When monoclinic CuNCO [P21/m] is calculated with r2SCAN+D3(BJ), the onset of strong absorption (10 per μm) is 2.820 eV, the reflectance at 589 nm is 20.17 %, the refractive index at 589 nm is 2.631, the extinction coefficient at 589 nm is 0.012, the refractive index at 193 nm is 1.019 and the extinction coefficient at 193 nm is 1.383.

We ran r2SCAN on monoclinic Ag2Al2SSe3 [C2] and found that its onset of strong absorption (10 per μm) is 3.463 eV, its reflectance at 589 nm is 21.03 %, its refractive index at 589 nm is 2.693, its extinction coefficient at 589 nm is 0.054, its refractive index at 193 nm is 2.457 and its extinction coefficient at 193 nm is 1.545.

When monoclinic WMoSTe3 [P21/m] is calculated with HSEsol, the onset of strong absorption (10 per μm) is 1.667 eV, the reflectance at 589 nm is 42.61 %, the refractive index at 589 nm is 4.547, the extinction coefficient at 589 nm is 0.959, the refractive index at 193 nm is 1.476 and the extinction coefficient at 193 nm is 2.172.

We ran r2SCAN on orthorhombic In5Sb2PS3 [Pmm2] and found that its onset of strong absorption (10 per μm) is 2.132 eV, its reflectance at 589 nm is 28.98 %, its refractive index at 589 nm is 3.262, its extinction coefficient at 589 nm is 0.455, its refractive index at 193 nm is 1.337 and its extinction coefficient at 193 nm is 2.067.

We ran GW (G0W0@r2SCAN) on CaGe2O5 [P-1] and found that its onset of strong absorption (10 per μm) is 6.241 eV, its reflectance at 589 nm is 8.865 %, its refractive index at 589 nm is 1.848, its extinction coefficient at 589 nm is 0.000, its refractive index at 193 nm is 2.180 and its extinction coefficient at 193 nm is 0.182.

We ran r2SCAN on monoclinic ordered Ga0.4Al0.6P [Cm] and found that its onset of strong absorption (10 per μm) is 3.462 eV, its reflectance at 589 nm is 26.88 %, its refractive index at 589 nm is 3.153, its extinction coefficient at 589 nm is 0.000, its refractive index at 193 nm is 1.603 and its extinction coefficient at 193 nm is 3.047.

We ran mBJ on tetragonal iron trialuminide [P42/mnm] and found that its onset of strong absorption (10 per μm) is 1.019 eV, its reflectance at 589 nm is 49.83 %, its refractive index at 589 nm is 5.005, its extinction coefficient at 589 nm is 1.960, its refractive index at 193 nm is 1.007 and its extinction coefficient at 193 nm is 2.652.

When tetragonal scandium niobate [I41/a] is calculated with r2SCAN, the onset of strong absorption (10 per μm) is 4.253 eV, the reflectance at 589 nm is 17.06 %, the refractive index at 589 nm is 2.408, the extinction coefficient at 589 nm is 0.000, the refractive index at 193 nm is 2.944 and the extinction coefficient at 193 nm is 1.296.

When orthorhombic Mg4N2HF [Imma] is calculated with PBEsol, the onset of strong absorption (10 per μm) is 3.517 eV, the reflectance at 589 nm is 15.87 %, the refractive index at 589 nm is 2.322, the extinction coefficient at 589 nm is 0.064, the refractive index at 193 nm is 1.957 and the extinction coefficient at 193 nm is 1.129.

When tetragonal Ba4Si3GeN8 [P-4] is calculated with r2SCAN50, the onset of strong absorption (10 per μm) is 6.705 eV, the reflectance at 589 nm is 11.97 %, the refractive index at 589 nm is 2.058, the extinction coefficient at 589 nm is 0.000, the refractive index at 193 nm is 2.565 and the extinction coefficient at 193 nm is 0.002.

We ran DSH on tetragonal Ag2CuVTe4 [P-42m] and found that its onset of strong absorption (10 per μm) is 2.487 eV, its reflectance at 589 nm is 28.82 %, its refractive index at 589 nm is 3.318, its extinction coefficient at 589 nm is 0.002, its refractive index at 193 nm is 1.922 and its extinction coefficient at 193 nm is 1.351.

When monoclinic Rh2P2SeS [P21] is calculated with mBJ, the onset of strong absorption (10 per μm) is 2.113 eV, the reflectance at 589 nm is 47.65 %, the refractive index at 589 nm is 5.422, the extinction coefficient at 589 nm is 0.432, the refractive index at 193 nm is 1.700 and the extinction coefficient at 193 nm is 2.238.

We ran PBEsol on a Si substitutional on Be in tetragonal beryllia [P42/mnm] (1 out of 16) and found that its onset of strong absorption (10 per μm) is 3.478 eV, its reflectance at 589 nm is 9.697 %, its refractive index at 589 nm is 1.905, its extinction coefficient at 589 nm is 0.000, its refractive index at 193 nm is 2.009 and its extinction coefficient at 193 nm is 0.064.

We ran HSE06 on monoclinic RbAlSe2 [C2/c] and found that its onset of strong absorption (10 per μm) is 4.792 eV, its reflectance at 589 nm is 11.43 %, its refractive index at 589 nm is 2.022, its extinction coefficient at 589 nm is 0.000, its refractive index at 193 nm is 2.596 and its extinction coefficient at 193 nm is 1.144.

When orthorhombic magnesium germanium phosphide [Fdd2] is calculated with r2SCAN, the onset of strong absorption (10 per μm) is 2.540 eV, the reflectance at 589 nm is 30.69 %, the refractive index at 589 nm is 3.484, the extinction coefficient at 589 nm is 0.001, the refractive index at 193 nm is 1.782 and the extinction coefficient at 193 nm is 2.365.

When monoclinic Cd2Zn4S3Se3 [Cm] is calculated with SOGGA11-X, the onset of strong absorption (10 per μm) is 4.686 eV, the reflectance at 589 nm is 14.07 %, the refractive index at 589 nm is 2.200, the extinction coefficient at 589 nm is 0.000, the refractive index at 193 nm is 2.964 and the extinction coefficient at 193 nm is 0.705.

When monoclinic Sn4Hg2SeS2Te3 [Pm] is calculated with PBEsol, the onset of strong absorption (10 per μm) is 0.954 eV, the reflectance at 589 nm is 51.27 %, the refractive index at 589 nm is 4.136, the extinction coefficient at 589 nm is 2.752, the refractive index at 193 nm is 1.221 and the extinction coefficient at 193 nm is 1.944.

We ran SCAN on Li3VS3Se [R3m] and found that its onset of strong absorption (10 per μm) is 2.429 eV, its reflectance at 589 nm is 19.03 %, its refractive index at 589 nm is 2.547, its extinction coefficient at 589 nm is 0.000, its refractive index at 193 nm is 1.394 and its extinction coefficient at 193 nm is 0.135.

When monoclinic CuCl4 [C2/m] is calculated with HSE06+D3(BJ), the onset of strong absorption (10 per μm) is 3.546 eV, the reflectance at 589 nm is 9.046 %, the refractive index at 589 nm is 1.860, the extinction coefficient at 589 nm is 0.000, the refractive index at 193 nm is 1.567 and the extinction coefficient at 193 nm is 0.425.

When CaH4SeO6 [C2/c] is calculated with TASK, the onset of strong absorption (10 per μm) is 6.886 eV, the reflectance at 589 nm is 4.825 %, the refractive index at 589 nm is 1.563, the extinction coefficient at 589 nm is 0.000, the refractive index at 193 nm is 1.851 and the extinction coefficient at 193 nm is 0.047.

We ran TASK on K2TeCl4I2 [I4/mmm] and found that its onset of strong absorption (10 per μm) is 2.754 eV, its reflectance at 589 nm is 15.11 %, its refractive index at 589 nm is 2.272, its extinction coefficient at 589 nm is 0.000, its refractive index at 193 nm is 1.560 and its extinction coefficient at 193 nm is 0.906.

We ran r2SCAN on Cu2InAlS4 [Fmm2] and found that its onset of strong absorption (10 per μm) is 2.750 eV, its reflectance at 589 nm is 23.50 %, its refractive index at 589 nm is 2.849, its extinction coefficient at 589 nm is 0.286, its refractive index at 193 nm is 2.185 and its extinction coefficient at 193 nm is 1.458.

We ran PBEsol on tetragonal Ag4CuAuV2Te8 [I-4m2] and found that its onset of strong absorption (10 per μm) is 1.172 eV, its reflectance at 589 nm is 36.43 %, its refractive index at 589 nm is 2.672, its extinction coefficient at 589 nm is 1.825, its refractive index at 193 nm is 1.977 and its extinction coefficient at 193 nm is 2.050.

When tetragonal KRbCa2As2 [P4mm] is calculated with r2SCAN-L, the onset of strong absorption (10 per μm) is 2.381 eV, the reflectance at 589 nm is 26.05 %, the refractive index at 589 nm is 3.067, the extinction coefficient at 589 nm is 0.219, the refractive index at 193 nm is 1.040 and the extinction coefficient at 193 nm is 1.062.